SnO2 (P42/mnm) doped on the Sn site at an atomic ratio W/(W+Sn) of 4.17% (1.1×10²¹ cm⁻³), periodic neutral impurities, r2SCAN lattice of the undoped host, spin-orbit coupling neglected / HSE06 on r²SCAN geometries (remark: not checked against measurements; one dopant per cell can't show mixed charge states; dopant states pin the Fermi level, so the carrier count is an estimate) / number of free electrons per dopant 0.69